Simulation summary

| Formula | Symmetry | Case | Theory | Remark | Result |
|---|---|---|---|---|---|
| AlB2-type CrB₂ | - | - | SOGGA | - | frequency of the lowest Γ-point optical mode (negative values denote imaginary frequencies) 444.8 cm-1 |
| Mn2CoGa | P4mm | on the lattice of Mn2CoAl | HSE06 hybrid DFT | doubtful: it relaxed to a cell whose proportions differ from the given one's by over 8% | frequency of the lowest Γ-point optical mode (negative values denote imaginary frequencies) 133.2 cm-1 |
| Cu3MoAs2 | P-4m2 | - | r2SCAN meta-GGA | - | frequency of the lowest Γ-point optical mode (negative values denote imaginary frequencies) 60.36 cm-1 |
| AgAlGeO₄ | I4̄ | - | DFT (PBEsol) | - | frequency of the lowest Γ-point optical mode (negative values denote imaginary frequencies) 64.67 cm-1; average electronic part of the relative permittivity 3.383; c-axis κ_lat at 300 K 2.225 W/m-K; average κL at 300 K (isotopically pure) 2.206 W/m-K; direction-averaged n(0) 1.839 |
| MgCdS₂ | P4̄m2 | - | r2SCAN meta-GGA | - | frequency of the lowest Γ-point optical mode (negative values denote imaginary frequencies) 49.80 cm-1; average electronic part of the relative permittivity 4.530; direction-averaged n(0) 2.128; linear birefringence (e-ray index minus o-ray index) -0.015 |
| NiHf | P21/m | - | HSE06 hybrid DFT | - | frequency of the lowest Γ-point optical mode (negative values denote imaginary frequencies) 92.47 cm-1 |
| Sr₃Ca₃GeO₈ | C2/m | (001) in-plane biaxial strain of +3% | r2SCAN meta-GGA | - | frequency of the lowest Γ-point optical mode (negative values denote imaginary frequencies) 62.51 cm-1; average electronic part of the relative permittivity 3.405; direction-averaged n(0) 1.845 |
| Ti3N4 | Pnma | - | PET-MAD-S 1.6+D3(BJ) (machine-learned potential) | - | frequency of the lowest Γ-point optical mode (negative values denote imaginary frequencies) 56.74 cm-1 |
| Ti₃Ag₂Ga | P4/mmm | - | DFT (PBEsol) | - | frequency of the lowest Γ-point optical mode (negative values denote imaginary frequencies) 82.37 cm-1; basal-plane resistivity due to electron-phonon scattering at 300 K 19.93 uOhm cm; e-ph resistivity at 300 K (I ∥ c) 71.44 uOhm cm; λ 0.498; electronic mean free path ℓ at 300 K 3.824 nm |
| K₂NaLiSSe | Pmm2 | - | r2SCAN meta-GGA | - | frequency of the lowest Γ-point optical mode (negative values denote imaginary frequencies) 80.70 cm-1; average electronic part of the relative permittivity 3.458; direction-averaged n(0) 1.860 |
| Ba₂ScAuO₄ | P4/mmm | lattice fixed to that of Ba₂ScAgO₄ | r2SCAN meta-GGA | - | frequency of the lowest Γ-point optical mode (negative values denote imaginary frequencies) 70.69 cm-1; average electronic part of the relative permittivity 4.495; direction-averaged n(0) 2.120; linear birefringence (e-ray index minus o-ray index) 0.129 |
| CsSbCl₆ | R3̄ | - | r2SCAN+D3(BJ)-ATM | - | frequency of the lowest Γ-point optical mode (negative values denote imaginary frequencies) 46.74 cm-1; average electronic part of the relative permittivity 2.989; direction-averaged n(0) 1.729; linear birefringence (e-ray index minus o-ray index) 0.023 |